First-principles data

| Compound | Symmetry | System | Theory | Remark | Result | measured |
|---|---|---|---|---|---|---|
| amorphous In-Zn oxide (In:Zn = 5:1) | - | In atom (neighbours O at 2.07, 2.12, 2.12 and 2.28 Å; H at 1.98 and 2.10 Å; nearest metal Zn at 3.14 Å; 1.98 Å from the defect) at an O vacancy holding two H (charge 0; as two H on metals; the missing O was bonded to 3 In; nearest metals In at 2.0 Å, In at 2.1 Å, In at 2.3 Å, In at 2.8 Å and In at 3.3 Å) | r²SCAN ΔSCF | not checked against measurements; a learned potential made the glass | XPS chemical shift ΔE_b of the In 3d level relative to its mean in the defect-free film 0.27 eV | - |
| interstitial F in amorphous In-Ga-Zn-O with an In:Ga:Zn atomic ratio of 4:1:1 | - | charge state -1, fluoride ion, F–In bond lengths 2.20 and 2.26 Å | r2SCAN meta-GGA | a learned potential made the glass | largest harmonic vibrational wavenumber with only the defect atoms free to move 335 cm^-1; QTAIM charge of that F atom -0.81 e | - |
| amorphous 1:3:2 indium-gallium-zinc oxide | - | Zn atom (bonded to 4 O; 3.70 Å from the defect) at an O vacancy holding one H (charge +1; as H on metal; the missing O was bonded to 1 In, 1 Ga and 1 Zn; nearest metals Zn at 1.7 Å, Ga at 2.0 Å, In at 2.6 Å, Ga at 3.1 Å and Ga at 3.2 Å) | r2SCAN meta-GGA | not checked against measurements; a learned potential made the glass; without the cell's charged background, about 0.2 eV higher per unit of positive charge; with the core hole its sign may differ | initial-state contribution to the Zn 1s binding energy shift from the average over Zn atoms in the defect-free film 0.16 eV; Zn 1s binding energy shift without final-state effects, relative to the same atom in the absence of the defect -0.06 eV | - |
| Ru(EtCp)2 adsorbed on bare W(110) | - | intact molecule, surface coverage 0.88 nm^-2 | vdW-DF2 | the same calculation in r2SCAN+rVV10 missed its lab check; partly dissociated, with a bond stretched by over 18% | E_slab+ads − E_slab − E_ads,free -2.33 eV | - |
| Lu-Au-In compound Lu2Au2In | P4/mbm | geometry optimized at the r²SCAN level | r²SCAN+SOC + Boltzmann transport with a constant mean free path | the same calculation in r2SCAN missed its lab check; so anisotropic that a polycrystal's value can lie far from the mean | ordinary Hall coefficient R_0 at 295 K in a weak field parallel to a (negative for electron-like carriers) 2.94 ×10⁻¹⁰ m³/C; low-field ordinary Hall coefficient R_H at 295 K for B ∥ c -5.91 ×10⁻¹⁰ m³/C; ordinary Hall coefficient R_0 in the weak-field limit at 295 K, averaged over directions (negative for electron-like carriers) -0.012 ×10⁻¹⁰ m³/C | - |
| MgZn2-type Cu2Cd | - | - | r2SCAN meta-GGA | - | lattice parameter along the a axis 4.973 Å; c 8.002 Å | a = 4.96, c = 7.98 Å (C14) |
| InGaZnO4 quenched into the amorphous state at 270 K ps⁻¹ | - | O atom (neighbours Ga at 1.93 Å (which has 6 O), Ga at 1.95 Å (5 O), In at 2.18 Å (5 O)), defect-free, melt-quenched sample 1, broadened by 1 eV, energy scale aligned to the experimental peak of ZnO | LAK with a full core hole on r²SCAN geometries | not checked against measurements; a learned potential made the glass | absolute height of the 1st of 5 peaks in the oxygen K-edge absorption spectrum 0.77 Mb; O K-edge XAS peak cross-section (peak 2 of 5) 0.88 Mb; peak absorption cross section σ_peak at the oxygen K edge (3rd peak out of 5) 0.83 Mb; σ_abs at the 4th of 5 O K-edge maxima 0.38 Mb; σ_abs at the 5th of 5 O K-edge maxima 0.37 Mb | - |
| reaction between surface-bound AlI and H that leaves Al and HI adsorbed on the (321) plane of molybdenum | - | - | optB88-vdW//rev-vdW-DF2 | the same calculation in rev-vdW-DF2 missed its lab check; no saddle, and the path may rise further; the top lies below the separated reactants or products | activation energy along the proposed path, from separately adsorbed reactants 1.87 eV | - |
| O vacancy holding one H in amorphous In-Ga-Sn-Zn oxide (In:Ga:Sn:Zn = 2:1:1:2) | - | q = -1, H–Sn = 1.82 Å, H–In = 1.96 Å, nearest O at 2.53 Å from H | r2SCAN meta-GGA | a learned potential made the glass; this method's wavenumbers just missed their lab check | ω_max of H (harmonic) 1603 cm^-1; H Bader charge -0.45 e | - |
| B4C | Cm | P_{i}, best-case growth conditions for incorporation, μ_P = -1.33 eV with the elemental standard state as zero | r²SCAN with HSE06 band edges | a lower state may be missing; not checked against measurements | charge-state +2 formation energy (E_F at the VB maximum) 6.19 eV; charge-state 0 formation energy (E_F at the VB maximum) 8.00 eV; charge-state -1 formation energy (E_F at the VB maximum) 10.09 eV; charge-state -2 formation energy (E_F at the VB maximum) 13.79 eV; charge-state -3 formation energy (E_F at the VB maximum) 17.21 eV; midgap formation energy 8.00 eV | - |
| OSG (SiCOH) with two methyl groups per three Si atoms (modeled as Si27C18O45H54) | - | reaction Si-CH3 + HF → Si-F + CH4 of one molecule with one Si-CH3 bond, site-averaged over 3 representative bonds | r²SCAN on r²SCAN+rVV10 geometries | the same calculation in r2SCAN+rVV10 missed its lab check on reaction energies; the glass is a bond-switching model | ΔE_rxn (vs. free molecule + empty glass, by-product removed to the gas phase, negative = favourable) -1.67 eV | - |
| amorphous SiO2 with a methylated surface, used as a model of SiOCH, having 2.8 Si-CH3 and 1.4 OH per square nanometer | - | inhibitor layer of benzoic acid (bound by PhCOOH + OH* → C7H5O2* + H2O), supercell area of 1.45 nm² | optB88-vdW//r²SCAN+rVV10 | r2SCAN+rVV10 missed its lab check on layers' densities and losses; another form might fill its gaps; one patch of a glass that a learned potential made; the slab may have a lower form; this layer may not form | saturated surface coverage, with filling stopped when sites run out or the energy gain per further molecule is more than 0.6 eV below that of the first 0.7 molecules per nm² | - |
| lanthanum ruthenium silicide LaRu2Si2 | I4/mmm | geometry optimized at the r²SCAN level | PBEsol + Boltzmann transport with a constant mean free path | the same calculation in r2SCAN missed its lab check; so anisotropic that a polycrystal's value can lie far from the mean | ordinary Hall coefficient R_0 at 295 K in a weak field parallel to a (negative for electron-like carriers) 2.13 ×10⁻¹⁰ m³/C; low-field ordinary Hall coefficient R_H at 295 K for B ∥ c 3.98 ×10⁻¹⁰ m³/C; ordinary Hall coefficient R_0 in the weak-field limit at 295 K, averaged over directions (negative for electron-like carriers) 2.75 ×10⁻¹⁰ m³/C | - |
| β-Si3N4 | P6_3/m | Y_{Si}, charge -1, atom: N with 2 Si at 1.65 Å and 1 Y at 2.10 Å, 2.1 Å from the defect | r2SCAN meta-GGA | - | ground-state Bader charge of N -2.22 e; N Bader charge variation ΔQ with respect to the perfect lattice 0.09 e | - |
| Sc monovacancy on the Si termination of CrB-type ScSi(110) | - | most stable termination, unreconstructed | RPBE | the same calculation in r2SCAN missed its lab check on pure metals' adatoms; its lowest form is 2 × Si vacancy plus Sc vacancy plus 2 × Si adatom; a lower path may exist; a lower form of the defect may exist; uses lower magnetic states in which it wasn't relaxed; this ideal face wouldn't be stable in equilibrium | transition state energy E_TS across [001] with the unreconstructed defect as the energy zero 5.13 eV | - |
| amorphous In-Ga-Zn oxide (In:Ga:Zn = 1:3:6) | - | Zn atom (bonded to 4 O; 3.76 Å from the defect) (the lower in coupling of 2 such) at an O vacancy (charge 0; the missing O was bonded to 1 In, 1 Ga and 2 Zn; nearest metals Ga at 1.7 Å, Zn at 1.7 Å, Zn at 1.9 Å, In at 2.8 Å and Ga at 3.5 Å) | LAK on r²SCAN geometries | such values missed their lab check; a learned potential made the glass; the sign means little, as η is near 1 | zinc-67 quadrupolar coupling C_Q -13.8 MHz | - |